DFT results

[r²SCAN] Mn1 O1 Sb1 Sm1(001) slab (No. 129) (remark: may be polar): surface energy per unit area = 1.27 J/m^2
[r²SCAN+rVV10] Ge1 Hg1 Rb2 Te4 (No. 121): ρ_calc = 5.69 g/cm3, decomposition energy ΔEd (compound minus competing phases) = -20 meV/atom, atomization energy per atom = 2.70 eV per atom
[r²SCAN] Fe3 Sc2 Si1 (No. 194) (remark: only rough, in a semimetal): intermediate-to-maximum principal plasma frequency ratio = 0.78
[HSE06] BaAu2SiS4 (I222): heat of formation = -0.96 eV per atom
[r²SCAN+U] Ni2Mn3O8 (C2/m): lowest zone-center optical phonon frequency = 183 cm^-1
[r²SCAN] Ge10 Li8 Pr7 (No. 65): intermediate-to-maximum principal plasma frequency ratio = 0.73, solar absorptance of a flat surface = 53 %, T_vis (daylight, 10 nm thick film) = 26 %, localized surface plasmon resonance quality factor −ε1/ε2 at 633 nm = 0.00, reflectance (633 nm) = 47 %, reflectance contrast between polarisations at 633 nm = 7 points
[r²SCAN] Sc5 Se6 (No. 12): average volume per atom = 21.8 Å³ per atom
[r²SCAN] Cu2 Pd5 Pt5 (No. 12): heat of formation = -0.08 eV per atom